Computed values

formula	symmetry	theory	mean distance from the Zr site to its 5 nearest neighbours [Å]
HfZr2GeO8	Pm	GGA-PBEsol	2.027